Calculated properties

PW91 run on TaVN2 (P4/mmm) finished: density of states within about 0.2 eV of the Fermi level = 0.736 states/eV per atom, mean Fermi velocity = 4.816 10⁵ m/s
LDA run on ordered FeHf0.5Ti0.5O3 (R3, #146) (remark: doubtful: the run may have ended in a false, metastable or unconverged electronic or spin state) finished: volume = 9.9 Å³ per atom
GFN1-xTB (tight binding) run on titanium (P6/mmm, #191), biaxially strained by -0.8% in the (11-20) plane finished: energy relative to the unstrained cell = 1.445 meV/atom, mean in-plane stress, positive in tension = -1.945 GPa
PBEsol run on tetrataenite (NiFe), uniaxial [001] strain of +3% (remark: without LO-TO splitting) finished: highest zone-center phonon frequency = 284 cm⁻¹
PBEsol run on Mg2SnSiO6 (R3), +1.5% uniaxial strain along [0001] finished: mean transverse strain = -0.226 %
PBEsol run on TaCrN2 (Pmm2, #25) finished: density = 11.62 g/cm³, mean distance to the nearest neighbour = 2.110 Å, lattice constant a = 2.749 Å, lattice constant b = 2.812 Å, lattice constant c = 4.826 Å, mean distance from the Ta site to its 6 nearest neighbours = 2.145 Å
MACE-MPA-0 (machine-learned potential) run on ordered PbS0.5Se0.5 (P21/m, #11) finished: lowest optical phonon at the zone centre (negative if imaginary) = 22.96 cm⁻¹
r2SCAN run on NbMo3 (Cmmm, #65), uniaxial [010] strain of +1% finished: volume = 16.2 Å³ per atom
RPBE run on GeSi2O6 (C222, #21), biaxially strained by -1.5% in the (001) plane finished: calculated smallest direct gap = 4.870 eV
LDA run on Ce2TeI2, 2D sheet, in the unit cell of La2TeI2 finished: work function = 3.98 eV
PBE run on ScGa2AlO6 (R3) finished: formation energy = -2.51 eV per atom
LDA run on MgCd2Zn2Te5 (Imm2), -1% biaxial strain in the (001) plane finished: hole mass (harmonic mean over directions) = 0.203 m_e